Computed values

DFT (PBEsol) run on La2InGa3Al4 (Amm2) finished: near-Fermi-level density of states (DOS, window half-width ≈ 0.2 eV) = 0.517 states/eV per atom
r2SCAN+rVV10 run on CrIrTe (Cmcm) (remark: doubtful: it includes the strain energy of another functional's geometry) finished: formation energy = -0.2 eV/atom
HSE06 hybrid DFT run on AgHgPTe4 (Pc, no. 7) finished: calculated Eg = 1.1 eV
HSE06 hybrid DFT run on Sn2GePb5 (Cmm2, no. 35), +3% biaxial strain in the (001) plane, other dimensions held finished: near-Fermi-level density of states (DOS, window half-width ≈ 0.2 eV) = 0.171 states/eV per atom, strain energy Es = 15.17 meV atom⁻¹, mean in-plane stress σ∥ (positive = tensile) = 2.016 GPa